Formula	Space group	Case	Method	Remark	Result
HfGeO₄	I4₁/amd, tetragonal	neutral H interstitial (Hᵢ), pure-element reservoirs, 36-atom supercell	TM	doubtful: it includes the strain energy of another functional's geometry	formation energy 2.1 eV
Bi2O2Te	I4/mmm	Si substituting for Te, 1 in 5	r²SCAN+SOC	-	theoretical maximum bandgap in the neighbourhood of the Fermi energy 0.381 eV; theoretical energy gap between occupied and unoccupied states 0.381 eV
ScPt₂Ag	I4/mmm, tetragonal	Hf-on-Sc substitution (Hf_Sc), substituted fraction x = 1/8	HSE06	-	D(E) averaged from about 0.4 eV below to about 0.4 eV above EF 0.271 states/eV per atom
Y₂IrGe	P2₁/m, monoclinic	(100) facet, t_film = 10.7 Å	r2SCAN	-	D(E) averaged from about 0.2 eV below to about 0.2 eV above EF 0.779 states/eV per atom
MgRuAs	P4/nmm	Co substituting for Ru, 1 in 8	HSE06	-	energy of substitution 1.0 eV
Mg₆S₅Se	C2/m, monoclinic	-	PBEsol	-	shear sound speed (polycrystalline) 4.199 km/s; θD from the mean sound velocity 529.0 K
In4GaAlSb6	P3m1	Sn substituting for In (site 2 of 4), 6.25% Sn	BLYP	-	theoretical energy gap between occupied and unoccupied states 0.000 eV
BaSrPtGe	R3m	(11-20) surface, 8.8 Å film	r²SCAN+SOC	doubtful: it includes the strain energy of another functional's geometry	surface formation energy 0.6 J m⁻²
Pb₄S₃Te	Cm, monoclinic	-	BEEF-vdW	-	theoretical maximum bandgap in the neighbourhood of the Fermi energy 0.470 eV; theoretical energy gap between occupied and unoccupied states 0.470 eV
Sr₃In₄Ga₂	C2/m, monoclinic	(010) facet, t_film = 7.3 Å	r²SCAN+SOC	-	work function 3.5 eV
TiTa2Mo3	P4/mmm	neutral Ta vacancy, 24-atom cell	mBEEF	-	D(E) averaged from about 0.4 eV below to about 0.4 eV above EF 1.116 states/eV per atom
Ti₈Co₃Ni	C2/m, monoclinic	-	EAM (force field)	-	mean atomic volume 15 Å^3/atom
Ti₂Nb₄CN₅	P1, triclinic	O-on-N substitution (O_N) (site 1 of 5), substituted fraction x = 1/15	r2SCAN	-	energy of substitution -1.7 eV
BaV₂O₆	C222, orthorhombic	-	DD-r²SCANH	-	theoretical maximum bandgap in the neighbourhood of the Fermi energy 5.846 eV; theoretical energy gap between occupied and unoccupied states 5.846 eV
MnP-type WP	-	Cd-on-W substitution (Cd_W), substituted fraction x = 1/16	PBEsol	-	energy of substitution 2.6 eV
Ti₇Ni₆	R3̄m, rhombohedral	-	SevenNet-l3i5 (machine-learned potential)	-	compression modulus 161 GPa
HfZrSn	P4/nmm, tetragonal	-	r2SCAN	-	a-axis lattice constant 4.147 angstrom; lattice constant c 7.914 angstrom
LiPF₆	Fm3̄m, cubic	(001) facet, t_film = 14.6 Å	r2SCAN	-	valence band maximum below the vacuum level 10.3 eV
WMo₂VTe₈	P6̄m2, hexagonal	neutral H interstitial (Hᵢ), cell size N_atoms = 36	r²SCAN+rVV10	-	largest displacement magnitude among host-lattice atoms 0.112 angstrom
In₃Al₃N₅P	Cm, monoclinic	neutral N vacancy defect (Vac_N) (site 1 of 5), cell size N_atoms = 36	TPSSh	doubtful	total spin magnetic moment of the cell 0.000 μ_B; largest atomic spin magnetic moment 0.000 μ_B
Zr₄SnS₈	R3̄m, rhombohedral	neutral Zr self-interstitial (Zrᵢ), cell size N_atoms = 26	MS1	-	D(E) averaged from about 0.4 eV below to about 0.4 eV above EF 0.449 states/eV per atom
YPt5Al2	I4/mmm	-	HSE06	doubtful: it includes the strain energy of another functional's geometry	formation energy -1.3 eV/atom
Ca2Al2O5	Ima2	Pd substituting for Ca, 25% Pd	PBEsol	-	theoretical energy gap between occupied and unoccupied states 0.213 eV
SrNiSi₃	I4mm, tetragonal	Ge-on-Si substitution (Ge_Si) (5-fold site), substituted fraction x = 1/27	OFR2	doubtful: it includes the strain energy of another functional's geometry	energy of substitution 0.0 eV